* ZrCp(NMe2)3 adsorbed on bare amorphous InGaZnO4, coverage 0.86 per nm², intact: r2SCAN+rVV10 (remark: one small patch, and a learned potential made the glass; at best metastable, as a reacted form is lower in r2SCAN+rVV10) net Bader charge on the adsorbate 0.26 e, vacuum level shift on adsorption -1.33 eV
* gaseous TiBr3, name: titanium tribromide: CCSD(T)//ωB97X-D3(BJ) (remark: a large triples correction) vertical ionization energy 8.67 eV
* CF4 adsorbed on the Ru(0001) surface: optB88-vdW//rev-vdW-DF2 (remark: the same calculation in rev-vdW-DF2 missed its lab check) adsorption energy (negative if bound) -0.21 eV, formation energy (against HF(g), CH4(g) and H2(g)) 2.25 eV
* HCl on (110)-oriented tetragonal MoSi2 with a mixed Mo/Si terminating layer: RPBE//rev-vdW-DF2 (remark: the same calculation in rev-vdW-DF2 missed its lab check; some starts fell apart, so it may be short-lived) adsorption energy (negative if bound) -0.04 eV
* Si(111), with one H on each top Si atom, etch step (*Si)SiBr3 + Br(g) → *Si• + SiBr4(g) (Br• breaking the last Si-Si back bond), 1.15 nm² cell: RPBE//r2SCAN+rVV10 (remark: r2SCAN+rVV10 missed its lab check on barriers; a barrierless path may exist; its electronic state is in doubt; semilocal DFT tends to lower or remove radicals' barriers; without the halogen atom's spin-orbit coupling) transition-state energy (relative to the separated reactants) 0.32 eV
* Ruddlesden-Popper phase Sr3Ti2O7 with 2 Ba substituted for Sr in a cell of 2 formula units, lowest arrangement found, stress-free, space group I4/mmm: r2SCAN+rVV10 (remark: not checked against measurements) mean bond length of Sr 2.654 Å, shortest bond of Sr 2.469 Å, effective coordination number of Sr 8.5, largest displacement of Sr from its ideal site 0.03 Å, mean bond length of Ba 2.816 Å, shortest bond of Ba 2.780 Å
* gas-phase dissociative electron attachment e⁻ + BBr3(PMe3) → BBr2(PMe3)⁻ + Br: PBE0-D3(BJ)//ωB97X-D3(BJ) (remark: not checked against measurements) thermochemical threshold energy at 0 K 3.55 eV
* free-standing ZrO2 slab (parent phase: polar orthorhombic Pca21, orientation: (101), cation layers: 4), polar axis c, with 1 × (OH⁻ added on the positive face and H⁺ added on the negative face) per 37 Å² cell: PBEsol on r2SCAN+rVV10 geometries (remark: not checked against measurements) surface energy (mean of both faces, relative to the crystal and free H2O at 0 K) 1.12 J/m², energy relative to the bulk monoclinic (P21/c) phase and free H2O at 0 K 700.6 meV per cation, energy of the crystal that it was cut from relative to the bulk monoclinic (P21/c) phase 52.3 meV per cation, energy change from the bare film (per pair of charges put on the faces, taking up H2O, negative if favorable) -2.308 eV
* monoclinic Ga2O3, Y on the Ga site, octahedral Ga site, neutral, averaged over directions: PBEsol (partly with r2SCAN force constants) + T-matrix and Boltzmann transport (remark: the same calculation in r2SCAN missed its lab check) threshold defect concentration (lowering the lattice thermal conductivity at 300 K by 10%) 4e+19 cm⁻³, threshold defect concentration (lowering the lattice thermal conductivity at 300 K by 50%) 9.1e+20 cm⁻³
* interstitial C at the metastable form of the coincidence interface of tetragonal MoSi2(110) with O-terminated α-quartz SiO2(0001), one solute atom per 1.59 nm², matched at 9:7 surface cells, rotated by 19°, SiO2 strained by 4.4% and 4%: r2SCAN (remark: not checked against measurements; an idealized interface, with no sites tried inside the SiO2; the partner has distorted; the clean interface may be only metastable; may not be fully relaxed; the host has moments that may be an artifact; the conductor would break within itself first; the fracture surfaces are metastable; the bare oxygen-rich face may have a lower form) free-surface segregation energy from an interstitial site in bulk MoSi2 (negative if bound) (solute on the MoSi2 fracture surface) -4.11 eV
* amorphous In-Zn oxide (In:Zn = 1:5), O atom (bonded to 4 Zn; 3.43 Å from the defect) at interstitial H (charge -1; as H on metal; nearest metals Zn at 1.6 Å, Zn at 1.7 Å, Zn at 2.7 Å, Zn at 2.8 Å and In at 2.8 Å): r2SCAN (remark: such values missed their lab check; a learned potential made the glass; usually not the lowest form at this charge) quadrupole coupling C_Q of ¹⁷O 2.08 MHz, field-gradient asymmetry η 0.73
* scission of surface-bound CCHCHCCHC into surface-bound CCHCHC and CHC on Rh(111) predosed with O to 6.0 atoms/nm², 1.01 nm² cell: harmonic transition-state theory on r2SCAN+rVV10//rev-vdW-DF2 (remark: the same calculation in rev-vdW-DF2 missed its lab check on clean surfaces' barriers; the slab's lower magnetic state isn't used) log10 of the forward rate constant in s⁻¹ (200 °C) -5.3, log10 of the forward rate constant in s⁻¹ (300 °C) -2.1, log10 of the forward rate constant in s⁻¹ (400 °C) 0.3, log10 of the backward rate constant in s⁻¹ (300 °C, per site at unit coverages) 1.9
* wurtzite-structure (B4) CoO(0001) with 5.7 bridging OH per nm², standing in for the native oxide of cobalt, reaction [C6H5N]H* + HfCl4 → [C6H5N]HfCl3* + HCl at a full inhibitor layer of aniline (bound by aniline + OH* → C6H6N* + H2O; 3.6 per nm²), 1.40 nm² cell, gas at 10 Pa: transition-state theory on rev-vdW-DF2//r2SCAN+rVV10 (remark: not checked against measurements; from a constrained structure, not a true saddle; other bonds change too; the products lie above the transition state; this method nearly closes the oxide's gap; with estimated vibrations) log10 of the net rate per site in s⁻¹, ignoring competing reactions (150 °C) -30.9, log10 of the net rate per site in s⁻¹, ignoring competing reactions (250 °C) -22.1, log10 of the net rate per site in s⁻¹, ignoring competing reactions (350 °C) -16.3
* N solute atom at the Σ3 (111) symmetric tilt grain boundary about [1-10] in fcc Ir, one solute atom per 0.77 nm²: r2SCAN (remark: this method missed its lab check) segregation energy from an interstitial site in bulk Ir (negative if bound) (most stable site) -0.08 eV
* beta-Si3N4 (P63/m), In on Si's site, charge -3, In relaxed off the site, like an interstitial beside a vacancy: r2SCAN + T-matrix (remark: not checked against measurements; the defect's scattering is probably a little low; a weak resonance can come from the cell's size; this method makes the pure crystal's conductivity far too high) resonant phonon-scattering frequency 2.6 THz
* a-InZnO (In:Zn = 2:1), O atom (bonded to 3 In; 3.06 Å from the defect) at interstitial H (charge -1; as a hydroxyl; nearest metals In at 2.5 Å, In at 2.8 Å, In at 2.8 Å, In at 3.1 Å and In at 3.4 Å): LAK on r2SCAN geometries (remark: such values missed their lab check; a learned potential made the glass; metals trap two of the electrons, and in HSE06 such forms are almost never as stable as charge +1; includes a lasting rearrangement of the glass) quadrupole coupling C_Q of ¹⁷O 3.02 MHz
* pseudomorphic Zn film on W(110): r2SCAN+rVV10 lower principal misfit strain (positive if stretched) (against its own hcp (0001)) -0.5 %, higher principal misfit strain (positive if stretched) (against its own hcp (0001)) 21.9 %, biaxial misfit strain (positive if stretched) (against bcc (110) at the same volume per atom) 3.6 %
* an antiparallel bilayer of ZrSe2 in AbC AcB stacking, under a vertical pressure of 2 GPa, sites lettered from the bottom, anions in capitals: rev-vdW-DF2 (remark: not checked against measurements) electrostatic potential step (vacuum above minus below) 103.8 mV, interlayer shear mode of rigid layers 18.6 cm-1, interlayer breathing mode of rigid layers 44.6 cm-1, mean electrostatic potential at the upper layer's atoms minus the lower's 85.3 mV
* cubic diamond (C), Na on a lattice site, charge +1, 2 unpaired electrons, no free-carrier scattering: PBEsol (partly with r2SCAN force constants) + T-matrix and Boltzmann transport (remark: the same calculation in r2SCAN missed its lab check on dopants that give free carriers; leaves out scattering by the defect's spin or reorientation; rough, as its spin state depends on the k-points; sensitive to a small gap between the defect's levels) lattice thermal conductivity at 300 K (1e17 defects/cm³) 2290 W/(m K), lattice thermal conductivity at 300 K (1e18 defects/cm³) 2140 W/(m K), lattice thermal conductivity at 300 K (1e19 defects/cm³) 1510 W/(m K), lattice thermal conductivity at 300 K (1e20 defects/cm³) 560 W/(m K)
* amorphous mixed oxide of indium, gallium and zinc in the atomic proportions 1:1:4, Zn atom (bonded to 4 O; 3.62 Å from the defect) at an O vacancy (charge 0; the missing O was bonded to 4 Zn; nearest metals Zn at 1.5 Å, Zn at 1.8 Å, Zn at 1.9 Å, Zn at 3.2 Å and Zn at 3.3 Å): LAK on r2SCAN geometries (remark: such values missed their lab check; a learned potential made the glass; the sign means little, as η is near 1) quadrupole coupling C_Q of ⁶⁷Zn -22.3 MHz
* *SiH2 → *SiH + *H over Co(0001): harmonic transition-state theory on rev-vdW-DF2 (remark: this method missed its lab check on barriers; no saddle was found on the path) log10 of the forward rate constant in s⁻¹ (200 °C) 8.5, log10 of the forward rate constant in s⁻¹ (300 °C) 9.5, log10 of the forward rate constant in s⁻¹ (400 °C) 10.2, log10 of the backward rate constant in s⁻¹ (300 °C, per site at unit coverages) 7.8
* CH3-terminated α-cristobalite SiO2(101) (4.9 Si-CH3/nm²), surface O atom (bonded to 2 Si; 2.8 Å below the surface's top heavy atom; one of 8 alike): PBEsol ΔSCF on r2SCAN+rVV10 geometries (remark: its lab check passed, but had no case like this) core-level O 1s binding energy (from the vacuum level, calibrated to one measured line) 536.82 eV
* vacant O site near the boundary between non-crystalline Al2O3 and non-crystalline InGa3Zn2O8, 1.9 Å into the amorphous Al2O3 from interface 1, at a site bonded to 2 Al + 1 Ga, Fermi level at the VBM of amorphous InGa3Zn2O8, against O2 molecules: r2SCAN (remark: one site in one model; not checked against measurements) formation energy (charge +1) 3.24 eV, formation energy (charge 0) 5.37 eV
* clean Cu(111) surface, C atom (bonded to H, O and 2 C) of intact adsorbed iPrOH, coverage 1.14 per nm²: PBEsol ΔSCF on r2SCAN+rVV10 geometries core-level C 1s binding energy (from the Fermi level, calibrated to one measured line) 286.36 eV